Computed values

formula & symmetry & system & method & remark & result \\
\hline
solid ZrF4 & C2/c & etch reaction ZrF4(s) + iPrOH(g) → ZrF3(OiPr)(g) + HF(g) & r2SCAN+rVV10 & - & overall reaction energy per atom removed 2.95 eV \\
surface reaction Al(Me-amd)(C2H5)* ⟶ Al(C2H5)* + Me-amd* on an Al-terminated NiAl(100) slab & - & Me-amd: N,N'-dimethylacetamidinate & optB88-vdW//rev-vdW-DF2 & the same calculation in rev-vdW-DF2 missed its lab check & activation barrier from the adsorbed reactant 0.82 eV \\
hexagonal La2O3 & P-3m1 & zinc substitutional on lanthanum, charge +1, spin 1, about Cs symmetry, nucleus: Zn with 4 O at 2.00 to 2.09 Å, part of the defect, 3.34 Å from the atom with the most spin & r2SCAN on HSE06 geometries & a lower, rearranged state exists; the isotropic part lacks core polarization & isotropic ⁶⁷Zn hyperfine coupling a -2.10 MHz; axial ⁶⁷Zn hyperfine coupling b (A∥ = a + 2b) 0.07 MHz \\
the aqueous cleavage of the Si-O bond of Si(OH)3-OSi(OH)3 (a cluster model of SiO2) by H3PO4 & - & 2 further explicit waters, etchant at 1 mol/L, associative path & PBE0-D3(BJ)/SMD//B3LYP-D4 & this method missed its lab check & Gibbs energy of the product complex relative to the separated reactants (25 °C) 6.8 kJ/mol \\
Si₂Ge≡Ge• centre near the SiO2/relaxed Si0.25Ge0.75(001) interface & - & 0.9 Å into the Si0.25Ge0.75 from interface 1, total charge 0, reaction: Ge-H + H′2 → Ge-H′ + HH′ & r2SCAN+rVV10 & one path at one site in one model; the products have a lower arrangement; the same calculation in HSE06 missed its lab check & reverse barrier 2.26 eV; reaction energy (final less initial state) 0.72 eV \\
initially bare α-Al2O3(0001), after replacing 2.9 O per nm² by S & - & 1.37 nm² cell & r2SCAN+rVV10 & a rebuilt layer, which a real surface needn't reach & number of broken back bonds in the cell 6 \\
In-Ga-Zn oxide (amorphous, 1:3:6 metal atomic ratio) & - & O atom (bonded to 2 Ga and 1 Zn; 2.57 Å from the defect) at interstitial H (charge -1; as a hydroxyl; nearest metals Zn at 2.4 Å, In at 2.6 Å, Ga at 2.6 Å, Ga at 2.6 Å and Zn at 2.7 Å) & HSE06 on r2SCAN geometries & such values missed their lab check; a learned potential made the glass; metals trap two of the electrons, and in HSE06 such forms are almost never as stable as charge +1 & quadrupole coupling C_Q of ¹⁷O 5.22 MHz \\
antipolar Pbca ZrO2 (001) slab in vacuum (6 cation layers) & - & indexed on a 10.1 × 5.3 × 5.1 Å cell, bare, doped with 2 Y for Zr and 1 O vacancy per 53 Å² cell, dopants in the second cation layer & r2SCAN on r2SCAN+rVV10 geometries & not checked against measurements & solution energy (taking up bixbyite Y2O3 and giving off monoclinic ZrO2) -0.195 eV per Y; change on doping in the vacuum-level step (face near the dopants minus far face) 1.10 eV \\
MgO & Fm-3m & Al on Mg's site next to F on O's site, in its lowest form at each charge & r²SCAN & the pair may not be bound; not checked against measurements & lowest principal value of the elastic dipole (positive if it expands the crystal) (charge +2, Fermi level at the valence band top) 0.8 eV; middle principal value of the elastic dipole (positive if it expands the crystal) (charge +2, Fermi level at the valence band top) 0.8 eV; highest principal value of the elastic dipole (positive if it expands the crystal) (charge +2, Fermi level at the valence band top) 2.7 eV \\
amorphous In-Zn mixed oxide with a molar In-to-Zn ratio of 2:1 & - & O atom (bonded to 2 In and 2 Zn; 2.51 Å from the defect) at interstitial H (charge -1; as a hydroxyl; nearest metals Zn at 2.5 Å, Zn at 2.6 Å, Zn at 2.6 Å, In at 2.7 Å and In at 2.8 Å) & HSE06 on r2SCAN geometries & such values missed their lab check; a learned potential made the glass; it may ionize in a larger cell; metals trap two of the electrons, and in HSE06 such forms are almost never as stable as charge +1 & quadrupole coupling C_Q of ¹⁷O -2.20 MHz \\
VSi2 & P6222 & free-standing 1.17 nm diameter [2-1-10] nanowire, 39 atoms per repeat, as V13Si26, 300 K, current along the wire & PBEsol on rescaled r2SCAN geometries & not checked against measurements; partly reconstructed from the ideal cut & ballistic conductance 3.58 G₀; ballistic conductance per cross-sectional area 0.259 ×10¹⁵ S/m²; ratio to the bulk's ballistic conductance per area 0.601; ratio to the bulk's conductivity (at the same constant relaxation time) 0.474; share of the ballistic conductance in the majority spin channel 41 % \\
the reaction Ir(CH2CHCH2)3* → Ir(CH2CHCH2)2(CH2CCH2)* + H* on Ir(111) precovered with 5.6 CO per nm² & - & 1.61 nm² cell & harmonic transition-state theory on RPBE//rev-vdW-DF2 & the barrier may be too low, as DFT didn't follow the whole path; may be too fast, as any rise to the separated fragments isn't counted; the reactant is unbound in this method, so this means little & log10 of the forward rate constant in s⁻¹ (200 °C) 3.3; log10 of the forward rate constant in s⁻¹ (300 °C) 5.0; log10 of the forward rate constant in s⁻¹ (400 °C) 6.2 \\
the aqueous equilibrium [Co(C3H4N2)2(H2O)4]²⁺ ⇌ [Co(C3H4N2)2(OH)(H2O)3]⁺ + H⁺ & - & ligand, in any protonation state: pyrazole & PBE0-D3(BJ)/SMD//B3LYP-D4 with no outer waters and a literature proton hydration energy & the same calculation in ωB97M-V/SMD missed its lab check; the method's mean absolute error on like measurements is 4.1 log units & pKa at 25 °C 11.7 \\
HCl-modified (0.9 nm⁻²) reconstructed a-InGaZnO4 surface with OH & - & recoil ejection of Cl from the surface, kick along the outward normal to the Cl atom, which has 1 Cl-In bond to the surface and is outermost, 1.16 nm² cell at 0 K & r2SCAN+rVV10 on r2SCAN geometries & not checked against measurements; a learned potential made the glass & frozen-atom removal energy (to take neutral Cl far away with every atom frozen) 4.34 eV \\
a-HfO2, initially bare, after adding HCl at 7.5 nm⁻² & - & recoil ejection of H2O from the surface, kick along the outward normal to the group H2O as a whole, which has no covalent bonds to the surface and whose O lies 0.14 Å below the highest atom, 1.19 nm² cell at 0 K & r²SCAN & a learned potential made the glass & mean O-H bond length within the group (before the kick) 0.97 Å; O-H distance at its nearest contact with the surface (before the kick) 1.58 Å; total Bader charge of the group (before the kick) 0.03 e; Bader charge of the kicked O (before the kick) -1.32 e \\
MgF2(110) & - & reaction Mg* + 2 F* + Htfac(g) → Mg vacancy + MgF(tfac)(g) + HF(g) (tfac = trifluoroacetylacetonate) at a top Mg atom (originally bonded to 5 F), 1.58 nm² cell & rev-vdW-DF2//r2SCAN+rVV10 & r2SCAN+rVV10 missed its lab check on which materials etch & overall reaction energy per atom removed 4.69 eV \\
Si0.5Ge0.5(100)-(2×1), with one Cl on each dimer atom & - & etch step (*Ge)2SiCl2 + Cl2(g) → (*Ge)SiCl3 + *GeCl (Cl2 breaking the Si-Ge back bond; once the site has reacted with 1 Cl2), at the Si that starts bonded to Cl at 2.03, Cl at 2.09, Ge at 2.37 and Ge at 2.43 Å, whose 2.43 Å bond breaks, 1.22 nm² cell & transition-state theory on r2SCAN+rVV10 & this method missed its lab check on barriers; a lower path may exist; includes the strain of a crowded layer; one random arrangement of the alloy & log10 of the rate of crossing the barrier in s⁻¹ (from the gas at 1 Torr, per free site, 25 °C) -3.1; log10 of the rate of crossing the barrier in s⁻¹ (from the gas at 1 Torr, per free site, 250 °C) -0.8; log10 of the rate of crossing the barrier in s⁻¹ (from the gas at 1 Torr, per free site, 600 °C) 0.5; log10 of the rate constant of crossing the barrier in s⁻¹ (from the adsorbed state, 25 °C) 3.4; log10 of the rate constant of crossing the barrier in s⁻¹ (from the adsorbed state, 250 °C) 7.0 \\
decomposition of MoF3* into MoF2* and F* over the Mo/Si-terminated (110) facet of MoSi2 in its tetragonal phase & - & - & rev-vdW-DF2 & this method puts whole depositions too far uphill & reaction energy (each species adsorbed separately) 0.12 eV \\
Ta2N & P-31m & zinc substitutional on nitrogen, the lowest of the inequivalent sites, rich limits set by the pure elements or spontaneous vacancies, ignoring other compounds & r²SCAN & not checked against measurements & solution energy (Ta-rich, Zn from bulk Zn) 3.65 eV; solution energy (N-rich, Zn from bulk Zn) 6.74 eV \\
Al–Cl scission step Al(CH3CH(CH2)CH3)2Cl* → Al(CH3CH(CH2)CH3)2* + Cl* on the Al-terminated D023 ZrAl3(110) slab & - & - & harmonic transition-state theory on RPBE//rev-vdW-DF2 & - & log10 of the forward rate constant in s⁻¹ (200 °C) 12.2; log10 of the forward rate constant in s⁻¹ (300 °C) 12.3; log10 of the forward rate constant in s⁻¹ (400 °C) 12.4; log10 of the backward rate constant in s⁻¹ (300 °C, per site at unit coverages) 9.6; log10 of the reaction probability per collision from the gas (300 °C) -5.7 \\
breaking of the silicon-silicon bond in Si(SiH3)F2-SiH3 (a molecular model of silicon) by the HF2⁻ ion in water & - & 4 further explicit waters, etchant at 1 mol/L, associative path & ωB97M-V/SMD//B3LYP-D4 & this method missed its lab check & Gibbs energy of the product complex relative to the separated reactants (25 °C) -141.0 kJ/mol \\
intermediate in the aqueous cleavage of the Si-O bond of Si(OH)3-OTi(OH)3 (a cluster model of a silicate of Ti) by HF2⁻ & - & 3 further explicit waters, etchant at 1 mol/L, associative path; at this point: adduct & B3LYP-D4/C-PCM & - & angle between the new bond and the bond to the leaving group 179 degrees \\
TaB2 & P6/mmm & Ni migration by the vacancy mechanism, on Ta's site, paired with a vacancy of Ta & RPBE on r2SCAN geometries & not checked against measurements & solute-vacancy binding energy (positive if they attract) -0.01 eV \\
diffusion of the B interstitial or interstitialcy along the Σ5 (310)[001] symmetric tilt grain boundary in diamond-cubic Si & - & charge 0 & GGA-PBEsol & not checked against measurements & migration barrier (along [001]) 0.90 eV; migration barrier (along [1-30]) 1.01 eV \\